Calculated properties

- α-GaN, gallium-site cobalt, total spin moment of 5 μB in the +1 charge state and 4 μB in the 0 charge state: HISS (remark: such values missed their lab check) relaxation energy (charge +1, from the geometry of charge 0) 0.41 eV, Huang Rhys factor (charge +1, from the geometry of charge 0) 6.9, effective phonon energy (charge +1, along the +1/0 configuration coordinate) 49 meV, relaxation energy (charge 0, from the geometry of charge +1) 0.44 eV, Huang Rhys factor (charge 0, from the geometry of charge +1) 7.2, effective phonon energy (charge 0, along the +1/0 configuration coordinate) 52 meV
- α-quartz SiO₂, silicon-site phosphorus, total spin moment of 0 μB in the +1 charge state and 1 μB in the 0 charge state: HSE06 (remark: one charge is never the lowest (negative U); from an extrapolated curve; such values missed their lab check) relaxation energy (charge 0, from the geometry of charge +1) 4.15 eV, Huang Rhys factor (charge 0, from the geometry of charge +1) 92
- m-HfO₂, hafnium-site copper, spin magnetic moments of 1 and 2 μB in charge states 0 and -1, respectively, metastable in charge state -1: HSE06 (remark: the same atoms are lower as another defect; such values missed their lab check) relaxation energy (charge 0, from the geometry of charge -1) 1.09 eV, Huang Rhys factor (charge 0, from the geometry of charge -1) 24, effective phonon energy (charge 0, along the 0/-1 configuration coordinate) 39 meV, relaxation energy (charge -1, from the geometry of charge 0) 1.16 eV, Huang Rhys factor (charge -1, from the geometry of charge 0) 27, effective phonon energy (charge -1, along the 0/-1 configuration coordinate) 37 meV
- 4H-SiC, native silicon interstitial, spin magnetic moments of 0 and 1 μB in charge states +4 and +3, respectively, metastable in charge state +3: r2SCAN (remark: one charge is never the lowest (negative U); an unsure charge correction; from an extrapolated curve; such values missed their lab check) relaxation energy (charge +3, from the geometry of charge +4) 0.26 eV, Huang Rhys factor (charge +3, from the geometry of charge +4) 3.7
- β-Si₃N₄, pair made of silicon-site phosphorus and a hydrogen interstitial, total spin moment of 1 μB in the +1 charge state and 0 μB in the 0 charge state: DD-r2SCAN (remark: it has rearranged away from the named sites; one charge is never the lowest (negative U); such values missed their lab check) relaxation energy (charge +1, from the geometry of charge 0) 1.20 eV, Huang Rhys factor (charge +1, from the geometry of charge 0) 19, effective phonon energy (charge +1, along the +1/0 configuration coordinate) 58 meV, relaxation energy (charge 0, from the geometry of charge +1) 1.49 eV, Huang Rhys factor (charge 0, from the geometry of charge +1) 21, effective phonon energy (charge 0, along the +1/0 configuration coordinate) 64 meV
- monoclinic ZnGaInO₄ (P2/m), oxygen divacancy, cation-ordered structure, O site coordinated by 1 Ga + 3 In (mean distance 2.15 Å) and O site coordinated by 1 Ga + 3 In (mean distance 2.15 Å), total magnetic moment 1 μB for q = +3 and 0 μB for q = +2: HSE06 (remark: one charge is never the lowest (negative U); such values missed their lab check) relaxation energy (charge +3, from the geometry of charge +2) 1.02 eV, Huang Rhys factor (charge +3, from the geometry of charge +2) 52, effective phonon energy (charge +3, along the +3/+2 configuration coordinate) 16 meV, relaxation energy (charge +2, from the geometry of charge +3) 0.90 eV, Huang Rhys factor (charge +2, from the geometry of charge +3) 42, effective phonon energy (charge +2, along the +3/+2 configuration coordinate) 17 meV
- diamond cubic Si (Fd-3m), Pt on Si's site next to interstitial Na, net spin 0 μB at charge +1 and 1 μB at charge 0: r2SCAN (remark: the spin is unsure; such values missed their lab check) relaxation energy (charge +1, from the geometry of charge 0) 0.13 eV, Huang Rhys factor (charge +1, from the geometry of charge 0) 6.8, effective phonon energy (charge +1, along the +1/0 configuration coordinate) 19 meV, relaxation energy (charge 0, from the geometry of charge +1) 0.11 eV, Huang Rhys factor (charge 0, from the geometry of charge +1) 8.6, effective phonon energy (charge 0, along the +1/0 configuration coordinate) 13 meV
- α-Al₂O₃ (R3̄c), oxygen-site selenium, total spin moment of 0 μB in the +6 charge state and 1 μB in the +5 charge state: DD-r2SCAN (remark: it has rearranged away from the named sites; an unsure charge correction; such values missed their lab check) relaxation energy (charge +6, from the geometry of charge +5) 1.52 eV, relaxation energy (charge +5, from the geometry of charge +6) 3.09 eV